Task: estimate the r²SCAN result for CoIrTe6 in R-3.
Answer: n(Co 3d) per atom summed over filled states 8.0, barycentre of the filled part of the Co 3d band referenced to the Fermi energy -1.98 eV, n(Ir 5d) per atom summed over filled states 8.1, barycentre of the filled part of the Ir 5d band referenced to the Fermi energy -3.26 eV, n(Te 5s) per atom summed over filled states 1.9 and barycentre of the filled part of the Te 5s band referenced to the Fermi energy -11.67 eV